Simulation summary

At the r2SCAN+rVV10 level, 119Sn Mössbauer spectroscopy of Tl₄Sn₅S₁₂ [P1̄, no. 2] shows an average isomer shift relative to CaSnO₃ or SnO₂ of 1.23 mm/s.